Simulation summary

According to HSE06, NiSeO4 in C2/c, no. 15 has a sizes of the largest moments within atomic spheres (Ni) of 1.71 μB.
At the HSE06 level, AgCoTeO6 in Cc, no. 9 shows a sizes of the largest moments within atomic spheres (Co) of 0.89 μB, a sizes of the largest moments within atomic spheres (Ag) of 0.55 μB and a sizes of the largest moments within atomic spheres (O) of 0.11 μB.
At the HSE06 level, NaMn(AsO4)(CO3) in P21, no. 4 shows a sizes of the largest moments within atomic spheres (Mn) of 2.71 μB.
According to HSE06, Rb2YTe3O12 in R-3m has a sizes of the largest moments within atomic spheres (O) of 0.10 μB.